Simulation summary

* Hg2CdSeTe2 in I-4m2, neutral Hg-on-Te antisite, 30 atoms/cell: mBJ calculated widest gap near the Fermi level 0.689 eV, calculated gap between filled and empty levels 0.689 eV
* Sn6Au2NiPd in P21/c, (010) slab, slab thickness = 9.6 Å: r2SCAN surface energy 0.66 J/m²
* Mg5MnPt6 in Immm, neutral Pt vacancy (next to 6 Mg, 2 Mn and 4 Pt), 24-atom cell: r2SCAN density of states within about 0.4 eV of the Fermi level 0.263 states/eV per atom, spin polarisation near the Fermi level -6.47 %, net spin moment of the cell 9.102 μB, largest spin moment on one atom 4.237 μB
* beta-Nb2C, (10-10) slab, slab thickness = 6.2 Å: HSE06 calculated band gap 0.00 eV; vs experiment: bulk NbC0.5 (alloy, orthorhombic): band gap 0 eV (a metal, no gap)